First-principles data

| crystal | system | theory | remark | result |
|---|---|---|---|---|
| InGaZnO4 (amorphous, low density, 5.24 g/cm³) | In atom (bonded to 4 O; to 5 O without the defect; 2.23 Å from the defect) at an O vacancy (charge +2; the missing O was bonded to 1 In and 3 Zn; nearest metals In at 2.2 Å, Zn at 2.3 Å, Zn at 2.4 Å, Zn at 2.5 Å and Ga at 3.6 Å) | DFT (r2SCAN) | such values missed their lab check, which had only other elements; a learned potential made the glass; includes a lasting rearrangement of the glass | ¹¹⁵In nuclear quadrupole coupling constant (C_Q) 176 MHz; electric field gradient asymmetry parameter 0.52 |
| amorphous In2O3 | In atom (bonded to 5 O at 2.12 to 2.23 Å), defect-free, quenched sample 2 | DFT (r2SCAN) | such values missed their lab check, which had only other elements; a learned potential made the glass; the sign means little, as η is near 1 | ¹¹⁵In nuclear quadrupole coupling constant (C_Q) 142 MHz; electric field gradient asymmetry parameter 0.97 |
| amorphous In-Ga-Zn-O (In:Ga:Zn = 2:1:1) | In atom (neighbours O at 2.05, 2.08, 2.16, 2.22 and 2.25 Å; nearest metal Zn at 3.02 Å; 2.57 Å from the defect) at interstitial H (charge +1; as a hydroxyl; nearest metals In at 2.6 Å, Ga at 2.6 Å, In at 2.6 Å, Ga at 2.6 Å and In at 2.9 Å) | DFT (r2SCAN) | such values missed their lab check, which had only other elements; a learned potential made the glass; includes a lasting rearrangement of the glass; the sign means little, as η is near 1 | ¹¹⁵In nuclear quadrupole coupling constant (C_Q) -315 MHz; electric field gradient asymmetry parameter 0.96 |
| amorphous In-Ga oxide (In:Ga = 3:1) | In atom (bonded to 5 O and 1 H; to 5 O without the defect; 2.18 Å from the defect) at interstitial H (charge -1; as H on metal; nearest metals In at 1.8 Å, In at 2.2 Å, In at 2.5 Å, In at 3.0 Å and In at 3.1 Å) | HSE06 on r2SCAN geometries | such values missed their lab check, which had only other elements; a learned potential made the glass; usually not the lowest form at this charge | ¹¹⁵In nuclear quadrupole coupling constant (C_Q) 369 MHz |
| indium gallium oxide (amorphous, 1 In per 1 Ga) | In atom (bonded to 5 O; 3.37 Å from the defect) at interstitial H (charge -1; as a hydroxyl; nearest metals Ga at 2.3 Å, In at 2.5 Å, In at 2.8 Å, In at 3.1 Å and In at 3.4 Å) | HSE06 on r2SCAN geometries | such values missed their lab check, which had only other elements; a learned potential made the glass; metals trap two of the electrons, and in HSE06 such forms are almost never as stable as charge +1; includes a lasting rearrangement of the glass | ¹¹⁵In nuclear quadrupole coupling constant (C_Q) 224 MHz |
| amorphous In-Ga-Zn-O (In:Ga:Zn = 4:1:1) | In atom (bonded to 5 O; 3.55 Å from the defect) at interstitial H (charge -1; as a hydroxyl; nearest metals Zn at 2.3 Å, In at 2.5 Å, In at 2.6 Å, In at 2.6 Å and In at 2.8 Å) | DFT (r2SCAN) | such values missed their lab check, which had only other elements; a learned potential made the glass; it may ionize in a larger cell; metals trap two of the electrons, and in HSE06 such forms are almost never as stable as charge +1 | ¹¹⁵In nuclear quadrupole coupling constant (C_Q) -226 MHz; electric field gradient asymmetry parameter 0.88 |
| amorphous In-Ga-Zn-O (In:Ga:Zn = 2:3:1) | In atom (bonded to 6 O; 3.58 Å from the defect) at interstitial H (charge -1; as H on metal; nearest metals In at 1.8 Å, In at 2.1 Å, Ga at 2.9 Å, In at 3.0 Å and Ga at 3.4 Å) | DFT (r2SCAN) | such values missed their lab check, which had only other elements; a learned potential made the glass; usually not the lowest form at this charge | ¹¹⁵In nuclear quadrupole coupling constant (C_Q) -282 MHz; electric field gradient asymmetry parameter 0.40 |
| amorphous In-Ga-Zn-O (In:Ga:Zn = 10:1:1) | In atom (with a share of the trapped electrons; neighbours O at 2.16, 2.18 and 2.22 Å; nearest metal In at 2.90 Å; 2.62 Å from the defect) at interstitial H (charge -1; as a hydroxyl; nearest metals In at 2.4 Å, In at 2.5 Å, In at 2.5 Å, In at 2.6 Å and In at 3.1 Å) | LAK on r2SCAN geometries | such values missed their lab check, which had only other elements; a learned potential made the glass; it may ionize in a larger cell; metals trap two of the electrons, and in HSE06 such forms are almost never as stable as charge +1; includes a lasting rearrangement of the glass | ¹¹⁵In nuclear quadrupole coupling constant (C_Q) -232 MHz; electric field gradient asymmetry parameter 0.75 |